Relaxed structures from a DFT study of Ge on Al's site at the Sb core of the 90° Shockley partial in AlSb (F-43m)

They can include metastable forms and reference structures, such as a clean host or a free molecule. Learned potentials proposed many of the starting structures, and made any amorphous part.

The defect in the dipole's cell (Al287GeSb288, charge +1), relaxed in r2SCAN:
576
Lattice="21.3824 -21.4636 0.0156 23.9224 21.4636 -0.0279 0 0 17.4789" pbc="T T T"
Sb 22.247 -18.338 0.013
Al 24.748 -17.438 0.015
Sb 24.634 -14.76 0.01
Sb 17.074 -14.741 0.012
Al 19.604 -13.847 0.013
Al 27.122 -13.826 0.005
Sb 11.961 -11.171 0.023
Sb 19.566 -11.166 0.01
Sb 27.087 -11.16 0.005
Al 22.093 -10.278 0.008
Sb 22.134 -7.598 0.006
Sb 29.615 -7.626 0.012
Al 9.373 -6.667 0.019
Al 17.097 -6.687 0.002
Al 24.657 -6.698 0.004
Al 32.107 -6.738 0.035
Sb 32.199 -4.071 0.038
Sb 9.279 -3.989 0.02
Sb 24.778 -4.018 0.004
Al 4.177 -3.12 0.015
Al 19.79 -3.123 0.002
Al 27.298 -3.107 0.006
Sb 20.165 -0.462 -0.001
Al 1.232 0.453 0.026
Sb 23.027 3.128 0
Sb 38.59 3.092 0.013
Sb 15.636 3.262 -0.005
Al 25.562 4.042 -0.001
Al 41.116 4.044 -0.009
Al 18.128 4.08 0.004
Sb 18.204 6.736 0.01
Sb 25.688 6.716 0.002
Sb 33.329 6.652 0.035
Al 20.704 7.615 0.002
Al 28.224 7.602 0.007
Al 35.873 7.583 0.003
Sb 20.728 10.282 0.008
Sb 28.267 10.283 0.003
Al 15.721 11.115 0.026
Al 23.232 11.188 -0.002
Al 30.8 11.178 0.016
Sb 23.189 13.863 -0.005
Sb 30.773 13.863 -0.002
Al 18.179 14.673 -0.012
Al 25.701 14.761 -0.008
Sb 25.584 17.436 -0.019
Al 20.552 18.316 -0.017
Sb 3.781 -0.454 0.094
Al 8.661 0.426 0.063
Al 33.305 3.948 0.088
Sb 15.68 13.775 0.071
Al 34.72 -3.27 0.224
Al 15.097 0.672 0.32
Sb 35.25 -0.663 0.738
Al 12.732 0.658 1.402
Sb 37.895 -0.661 1.935
Sb 13.325 -3.889 2.019
Al 13.266 -6.594 2.118
Sb 31.344 -0.499 2.132
Al 26.468 0.471 2.11
Sb 11.941 3.168 2.058
Al 7.067 4.07 2.14
Al 14.383 4.151 2.148
Al 9.473 7.622 2.122
Sb 18.489 -18.319 2.194
Al 21.004 -17.419 2.198
Sb 20.874 -14.746 2.195
Sb 28.364 -14.73 2.171
Al 15.759 -13.882 2.197
Al 23.387 -13.857 2.193
Sb 15.753 -11.18 2.19
Sb 23.343 -11.181 2.189
Sb 30.826 -11.187 2.171
Al 33.341 -10.366 2.185
Al 18.295 -10.275 2.197
Al 25.849 -10.28 2.193
Al 10.698 -10.228 2.212
Sb 33.338 -7.716 2.182
Sb 18.337 -7.586 2.202
Sb 25.879 -7.606 2.189
Sb 10.711 -7.516 2.2
Al 20.88 -6.7 2.193
Al 28.385 -6.719 2.192
Sb 5.494 -3.996 2.207
Sb 21.01 -4.019 2.201
Sb 28.491 -4.043 2.184
Al 38.264 -3.302 2.193
Al 30.997 -3.17 2.215
Al 15.969 -3.064 2.162
Al 23.551 -3.109 2.187
Al 8.022 -3.043 2.244
Sb 23.91 -0.443 2.168
Al 19.043 0.446 2.219
Al 42.796 0.479 2.153
Sb 4.606 3.113 2.182
Sb 19.296 3.119 2.191
Sb 26.836 3.132 2.171
Al 37.188 3.903 2.196
Al 21.804 4.029 2.19
Al 29.415 4.001 2.18
Sb 37.137 6.62 2.18
Sb 21.926 6.704 2.189
Sb 29.507 6.689 2.184
Sb 14.449 6.797 2.182
Al 16.963 7.606 2.193
Al 24.439 7.616 2.188
Al 32.063 7.567 2.23
Sb 16.972 10.263 2.209
Sb 24.483 10.294 2.186
Sb 32.094 10.274 2.2
Al 19.47 11.16 2.191
Al 27.005 11.194 2.186
Sb 19.423 13.828 2.189
Sb 26.979 13.875 2.181
Al 21.918 14.741 2.179
Al 29.506 14.786 2.186
Sb 21.802 17.414 2.168
Al 24.293 18.329 2.164
Sb 23.93 21.001 2.171
Al 35.83 -6.856 2.302
Sb 16.55 -0.445 2.257
Al 5.105 0.456 2.252
Sb 34.538 3.041 2.325
Sb 35.799 -4.207 2.431
Sb 7.706 -0.37 2.413
Al 33.791 0.464 2.66
Sb 12.774 -0.405 3.934
Al 38.91 0.463 4.237
Sb 14.512 -7.516 4.34
Al 12.166 -3.002 4.264
Sb 27.59 -0.451 4.332
Sb 41.492 -0.459 4.275
Al 30.093 0.468 4.259
Sb 15.551 3.118 4.314
Al 41.111 4.035 4.344
Al 10.738 4.111 4.267
Sb 10.721 6.769 4.293
Al 20.551 18.337 4.346
Sb 22.256 -18.335 4.382
Al 24.757 -17.436 4.384
Sb 17.07 -14.752 4.377
Sb 24.629 -14.765 4.377
Al 19.602 -13.857 4.378
Al 27.127 -13.872 4.371
Sb 11.964 -11.181 4.389
Sb 19.567 -11.178 4.376
Sb 27.074 -11.204 4.371
Al 22.092 -10.286 4.374
Al 29.575 -10.334 4.358
Al 14.491 -10.225 4.366
Sb 29.574 -7.679 4.367
Sb 22.131 -7.609 4.373
Al 32.09 -6.894 4.373
Al 17.076 -6.654 4.385
Al 24.646 -6.701 4.371
Al 9.455 -6.541 4.391
Sb 32.093 -4.26 4.366
Sb 39.487 -4.101 4.405
Sb 17.171 -3.966 4.395
Sb 24.775 -4.026 4.366
Sb 9.485 -3.81 4.394
Al 4.148 -3.133 4.381
Al 19.759 -3.104 4.382
Al 27.292 -3.121 4.363
Sb 3.778 -0.463 4.375
Al 15.271 0.428 4.412
Al 1.254 0.461 4.355
Al 22.709 0.459 4.391
Sb 23.043 3.126 4.37
Sb 30.667 3.097 4.393
Sb 38.566 3.12 4.362
Sb 8.243 3.253 4.357
Al 18.053 4.009 4.366
Al 25.579 4.037 4.36
Sb 33.325 6.645 4.443
Sb 18.167 6.684 4.377
Sb 25.705 6.718 4.365
Al 13.212 7.639 4.366
Al 20.673 7.584 4.371
Al 28.242 7.615 4.366
Al 35.875 7.571 4.374
Sb 13.206 10.29 4.374
Sb 20.709 10.257 4.371
Sb 28.294 10.305 4.366
Al 15.726 11.106 4.403
Al 23.214 11.172 4.37
Al 30.831 11.225 4.376
Sb 15.71 13.755 4.446
Sb 23.172 13.847 4.365
Sb 30.841 13.931 4.364
Al 18.184 14.693 4.386
Al 25.684 14.747 4.362
Sb 25.563 17.421 4.351
Sb 20.154 -0.444 4.454
Al 33.292 3.94 4.51
Al 34.512 -3.299 4.606
Al 8.824 0.662 4.696
Sb 34.01 -0.68 5.143
Al 11.184 0.649 5.78
Sb 31.352 -0.668 6.31
Sb 11.914 3.164 6.434
Sb 30.829 -11.19 6.539
Sb 15.774 -11.148 6.547
Al 28.366 -6.757 6.545
Al 13.261 -6.595 6.546
Sb 13.315 -3.888 6.538
Al 30.949 -3.296 6.529
Sb 37.904 -0.507 6.472
Al 26.454 0.487 6.539
Al 42.78 0.464 6.465
Al 14.404 4.04 6.513
Al 21.792 4.015 6.548
Sb 14.433 6.712 6.535
Al 9.48 7.611 6.494
Al 24.437 7.602 6.549
Al 27.002 11.176 6.55
Sb 26.967 13.856 6.543
Al 21.918 14.747 6.549
Al 29.492 14.759 6.542
Sb 21.805 17.425 6.534
Al 24.298 18.338 6.535
Sb 23.955 21.015 6.51
Sb 18.465 -18.331 6.56
Al 20.988 -17.432 6.565
Sb 20.862 -14.756 6.566
Sb 28.362 -14.724 6.571
Al 23.379 -13.869 6.564
Al 15.803 -13.835 6.562
Sb 23.332 -11.192 6.562
Al 18.313 -10.265 6.559
Al 25.838 -10.295 6.551
Al 33.334 -10.336 6.573
Al 10.699 -10.233 6.573
Sb 33.334 -7.684 6.591
Sb 18.354 -7.586 6.555
Sb 25.86 -7.625 6.557
Sb 10.711 -7.522 6.571
Al 35.839 -6.846 6.638
Al 20.894 -6.7 6.559
Sb 28.44 -4.094 6.554
Sb 5.468 -4.03 6.556
Sb 21.024 -4.026 6.552
Al 38.227 -3.187 6.566
Al 7.982 -3.066 6.559
Al 23.563 -3.115 6.554
Al 15.926 -3.033 6.601
Sb 23.935 -0.452 6.565
Al 4.891 0.446 6.603
Al 18.829 0.453 6.622
Sb 4.601 3.123 6.558
Sb 19.27 3.111 6.554
Sb 26.819 3.146 6.555
Al 29.381 4.032 6.554
Al 37.283 4.025 6.582
Al 7.071 4.078 6.57
Sb 21.92 6.694 6.553
Sb 29.495 6.713 6.561
Sb 37.196 6.708 6.557
Al 16.94 7.577 6.563
Al 32.045 7.599 6.598
Sb 16.963 10.241 6.586
Sb 24.479 10.28 6.551
Sb 32.087 10.296 6.569
Al 19.466 11.135 6.558
Sb 19.432 13.801 6.559
Sb 35.811 -4.196 6.715
Sb 7.378 -0.446 6.654
Sb 34.744 3.092 6.7
Sb 16.22 -0.362 6.77
Al 35.477 0.509 7.019
Sb 11.151 -0.433 8.294
Al 11.796 -3.031 8.624
Al 30.356 0.452 8.616
Al 39.157 0.453 8.603
Al 10.751 4.094 8.631
Sb 24.634 -14.759 8.749
Al 27.122 -13.826 8.741
Sb 27.087 -11.16 8.739
Al 14.501 -10.257 8.737
Al 22.093 -10.277 8.748
Al 29.596 -10.296 8.717
Sb 14.543 -7.565 8.708
Sb 29.616 -7.625 8.73
Al 17.097 -6.687 8.741
Al 24.658 -6.697 8.747
Sb 39.478 -4.128 8.723
Sb 17.226 -4.011 8.735
Sb 24.78 -4.018 8.745
Al 19.79 -3.123 8.741
Al 27.3 -3.106 8.728
Sb 20.165 -0.462 8.737
Sb 41.658 -0.467 8.686
Sb 27.762 -0.449 8.661
Al 22.688 0.464 8.723
Sb 8.306 3.117 8.723
Sb 23.027 3.128 8.738
Sb 30.699 3.11 8.714
Sb 15.636 3.262 8.731
Al 25.562 4.042 8.737
Al 41.117 4.045 8.731
Al 18.127 4.08 8.742
Sb 18.204 6.736 8.746
Sb 25.688 6.716 8.741
Sb 10.714 6.75 8.675
Al 13.216 7.602 8.721
Al 20.704 7.615 8.74
Al 28.224 7.602 8.747
Al 35.874 7.584 8.743
Sb 13.21 10.264 8.731
Sb 20.728 10.282 8.745
Sb 28.267 10.283 8.742
Al 23.232 11.188 8.736
Sb 23.189 13.863 8.732
Sb 30.773 13.863 8.737
Al 18.179 14.674 8.737
Al 25.701 14.761 8.73
Sb 25.584 17.437 8.72
Al 20.552 18.316 8.722
Sb 22.248 -18.338 8.752
Al 24.748 -17.437 8.754
Sb 17.074 -14.74 8.752
Al 19.605 -13.846 8.753
Sb 11.961 -11.17 8.763
Sb 19.567 -11.165 8.751
Sb 22.135 -7.597 8.752
Al 9.373 -6.667 8.758
Al 32.109 -6.738 8.75
Sb 32.2 -4.071 8.752
Sb 9.278 -3.989 8.759
Al 4.177 -3.12 8.754
Sb 3.782 -0.454 8.833
Al 8.661 0.427 8.802
Al 1.232 0.453 8.765
Sb 38.591 3.093 8.753
Al 33.304 3.95 8.83
Sb 33.329 6.653 8.776
Al 15.72 11.115 8.772
Al 30.8 11.178 8.756
Sb 15.679 13.776 8.818
Al 34.721 -3.269 8.946
Al 15.097 0.672 9.057
Sb 35.252 -0.664 9.471
Al 12.733 0.657 10.141
Sb 37.896 -0.658 10.674
Sb 13.324 -3.89 10.759
Al 26.465 0.472 10.845
Sb 11.941 3.167 10.796
Sb 18.491 -18.318 10.934
Al 21.006 -17.417 10.938
Sb 20.876 -14.744 10.934
Sb 28.364 -14.73 10.909
Al 15.759 -13.883 10.937
Al 23.39 -13.855 10.931
Sb 15.753 -11.181 10.93
Sb 23.347 -11.178 10.929
Sb 30.822 -11.194 10.898
Al 33.336 -10.393 10.942
Al 18.294 -10.275 10.937
Al 25.854 -10.28 10.926
Sb 33.343 -7.719 10.926
Sb 18.335 -7.586 10.943
Sb 25.892 -7.606 10.937
Sb 10.71 -7.516 10.94
Al 20.878 -6.698 10.934
Al 28.398 -6.704 10.896
Al 13.265 -6.594 10.857
Sb 5.495 -3.995 10.947
Sb 21.009 -4.018 10.94
Sb 28.483 -4.035 10.921
Al 38.272 -3.298 10.93
Al 30.991 -3.188 10.919
Al 15.969 -3.065 10.9
Al 23.549 -3.107 10.923
Sb 31.345 -0.513 10.876
Sb 23.908 -0.441 10.907
Al 42.798 0.48 10.892
Sb 4.607 3.114 10.921
Sb 19.297 3.119 10.928
Sb 26.835 3.133 10.911
Al 37.188 3.901 10.935
Al 21.804 4.029 10.928
Al 29.414 4.001 10.921
Al 7.067 4.07 10.88
Al 14.385 4.144 10.888
Sb 37.136 6.619 10.92
Sb 21.927 6.703 10.927
Sb 29.506 6.689 10.925
Sb 14.454 6.788 10.922
Al 9.475 7.611 10.858
Al 16.967 7.6 10.933
Al 24.44 7.616 10.926
Sb 16.979 10.258 10.947
Sb 24.484 10.294 10.924
Sb 32.094 10.274 10.94
Al 19.476 11.158 10.931
Al 27.006 11.195 10.925
Sb 19.432 13.826 10.929
Sb 26.98 13.876 10.919
Al 21.925 14.742 10.918
Al 29.507 14.786 10.925
Sb 21.804 17.415 10.907
Al 24.294 18.331 10.904
Sb 23.932 21.002 10.912
Al 10.697 -10.229 10.952
Al 8.022 -3.042 10.983
Sb 16.55 -0.446 10.995
Al 19.043 0.445 10.957
Al 5.106 0.457 10.992
Al 32.062 7.567 10.97
Al 35.853 -6.844 11.058
Sb 34.537 3.036 11.066
Sb 35.801 -4.2 11.159
Sb 7.706 -0.369 11.152
Al 33.794 0.456 11.395
Sb 12.774 -0.406 12.674
Al 12.166 -3.002 13.004
Sb 41.493 -0.459 13.015
Al 30.089 0.462 12.996
Al 38.912 0.463 12.976
Al 10.739 4.106 13.006
Sb 10.722 6.766 13.033
Sb 22.26 -18.33 13.121
Al 24.762 -17.43 13.123
Sb 17.071 -14.751 13.116
Sb 24.635 -14.756 13.117
Al 19.603 -13.856 13.117
Al 27.136 -13.865 13.11
Sb 11.962 -11.182 13.128
Sb 19.569 -11.177 13.115
Sb 27.083 -11.188 13.111
Al 29.601 -10.36 13.098
Al 22.094 -10.285 13.114
Al 14.49 -10.226 13.105
Sb 29.569 -7.679 13.106
Sb 22.133 -7.607 13.112
Sb 14.509 -7.517 13.079
Ge 32.094 -6.886 13.115
Al 17.073 -6.654 13.125
Al 24.648 -6.697 13.11
Al 9.455 -6.541 13.13
Sb 32.096 -4.25 13.117
Sb 39.489 -4.101 13.144
Sb 17.169 -3.966 13.134
Sb 24.771 -4.023 13.106
Sb 9.484 -3.81 13.133
Al 4.149 -3.133 13.12
Al 19.757 -3.103 13.122
Al 27.285 -3.116 13.102
Sb 3.779 -0.462 13.114
Sb 27.584 -0.449 13.071
Al 1.257 0.465 13.094
Al 22.706 0.461 13.13
Sb 15.554 3.111 13.053
Sb 23.042 3.127 13.109
Sb 30.666 3.092 13.132
Sb 38.567 3.119 13.101
Sb 8.242 3.253 13.097
Al 18.055 4.005 13.105
Al 25.577 4.038 13.099
Al 41.113 4.035 13.083
Sb 18.171 6.68 13.116
Sb 25.704 6.719 13.105
Al 13.217 7.621 13.105
Al 20.677 7.581 13.11
Al 28.24 7.617 13.105
Al 35.874 7.569 13.114
Sb 13.221 10.275 13.113
Sb 20.715 10.254 13.11
Sb 28.293 10.307 13.105
Al 15.74 11.096 13.142
Al 23.218 11.171 13.11
Al 30.83 11.226 13.115
Sb 23.178 13.847 13.104
Sb 30.84 13.931 13.103
Al 18.201 14.695 13.126
Al 25.688 14.748 13.101
Sb 25.564 17.422 13.09
Al 20.555 18.338 13.085
Sb 20.152 -0.443 13.194
Al 15.273 0.423 13.152
Al 33.29 3.937 13.249
Sb 33.324 6.642 13.182
Sb 15.727 13.747 13.186
Al 34.544 -3.312 13.347
Al 8.824 0.661 13.435
Sb 34.007 -0.697 13.877
Al 11.184 0.648 14.52
Sb 31.346 -0.685 15.042
Sb 37.904 -0.508 15.211
Al 42.78 0.465 15.205
Sb 11.914 3.162 15.174
Al 9.481 7.599 15.235
Sb 23.956 21.017 15.248
Sb 18.467 -18.33 15.299
Al 20.99 -17.431 15.305
Sb 20.864 -14.755 15.305
Sb 28.361 -14.724 15.312
Al 23.381 -13.867 15.304
Al 15.801 -13.837 15.301
Sb 23.335 -11.19 15.301
Sb 30.824 -11.199 15.292
Sb 15.773 -11.149 15.285
Al 33.33 -10.367 15.296
Al 18.312 -10.266 15.298
Al 25.843 -10.296 15.297
Al 10.698 -10.234 15.313
Sb 33.335 -7.694 15.33
Sb 18.351 -7.586 15.292
Sb 25.871 -7.626 15.288
Sb 10.71 -7.522 15.31
Al 20.89 -6.7 15.296
Al 28.377 -6.744 15.321
Al 13.26 -6.596 15.286
Sb 28.429 -4.088 15.297
Sb 5.468 -4.03 15.296
Sb 21.022 -4.025 15.291
Sb 13.314 -3.889 15.278
Al 30.938 -3.311 15.31
Al 38.236 -3.186 15.308
Al 7.983 -3.066 15.298
Al 23.561 -3.113 15.295
Al 15.926 -3.034 15.341
Sb 23.931 -0.451 15.304
Al 4.891 0.447 15.342
Al 26.45 0.488 15.281
Sb 4.601 3.124 15.298
Sb 19.27 3.11 15.295
Sb 26.817 3.147 15.294
Al 14.406 4.031 15.252
Al 21.792 4.015 15.289
Al 29.379 4.033 15.291
Al 37.28 4.02 15.32
Al 7.071 4.077 15.31
Sb 14.439 6.702 15.274
Sb 21.92 6.694 15.294
Sb 29.494 6.713 15.299
Sb 37.194 6.704 15.297
Al 16.944 7.571 15.302
Al 24.437 7.602 15.289
Al 32.044 7.598 15.337
Sb 16.971 10.235 15.326
Sb 24.48 10.28 15.292
Sb 32.087 10.295 15.308
Al 19.473 11.133 15.297
Al 27.002 11.177 15.29
Sb 19.443 13.799 15.297
Sb 26.969 13.856 15.284
Al 21.926 14.747 15.288
Al 29.493 14.759 15.283
Sb 21.807 17.426 15.274
Al 24.299 18.34 15.274
Al 35.86 -6.835 15.362
Sb 7.378 -0.446 15.393
Al 18.829 0.452 15.362
Sb 34.741 3.081 15.436
Sb 35.818 -4.192 15.468
Sb 16.22 -0.363 15.511
Al 35.474 0.496 15.76
Sb 11.151 -0.433 17.034
Al 39.156 0.452 17.345
Sb 14.542 -7.565 17.448
Al 11.796 -3.031 17.365
Sb 27.76 -0.451 17.4
Sb 41.657 -0.467 17.425
Al 30.352 0.453 17.356
Sb 30.699 3.11 17.447
Al 10.751 4.094 17.371
Sb 10.714 6.75 17.419
Al 14.501 -10.258 17.476
Al 29.596 -10.297 17.475
Sb 39.48 -4.129 17.466
Sb 17.226 -4.011 17.476
Al 22.688 0.464 17.465
Sb 8.306 3.117 17.463
Al 13.216 7.6 17.45
Sb 13.211 10.262 17.463
